amorphous gallium-zinc oxide (5:1 Ga:Zn), O atom (bonded to 3 Ga; 2.33 Å from the defect) at an O vacancy with one H 2.8 Å away (charge -1; as H on metal; the missing O was bonded to 3 Ga; the metals nearest to the vacant site are Ga at 1.5 Å, Ga at 1.6 Å, Ga at 2.3 Å, Ga at 2.9 Å and Ga at 3.1 Å) | r2SCAN (remark: such values missed their lab check; a learned potential made the glass; metals trap two of the electrons) | NQCC C_Q for ¹⁷O: 6.12 MHz | ηQ: 0.48
hydroxylated α-Al2O3(0001) surface with 15.3 bridging OH groups per nm², band of the symmetric Ru-C stretch of CH bonded to two C and Ru (one mode per cell) at the reacting site after the step O-H* + Ru(EtCp)2 → O-Ru(EtCp)* + EtCpH, in-plane cell area of 1.4 nm² | r²SCAN+rVV10 (remark: such values missed their lab check in r2SCAN+rVV10; the product may have lower forms; less sure, as it couples to atoms that were held) | ω_harm: 435 cm-1 | harmonic wavenumber after deuteration (H → D): 413 cm-1
surface reaction HCHO_ads → CH2_ads + O_ads on Ru(0001) with 5.9 × 10¹⁴ cm⁻² of preadsorbed C2H5, in-plane cell area 1.02 nm² | harmonic transition-state theory on RPBE//rev-vdW-DF2 (remark: any barrier to entering the layer is left out) | log10 of the reactive uptake coefficient at 300 °C, excluding site blocking by the layer: -14.1
C substituting for Si close to the interface between SiO2 and 4H-SiC(1-100), 1.3 Å from interface 2 inside the 4H-SiC, coordinated by 3 C and 1 O | HSE06 (remark: one site in one model; one charge is only metastable; this method missed its lab check; includes rebonding) | optical transition level for charge +1 → 0 above EV of 4H-SiC: 1.43 eV | Franck-Condon shift in the final state of the +1 → 0 charge transition: 1.71 eV | ΔQ between the relaxed geometries of charge states +1 and 0: 3.3 amu^½ Å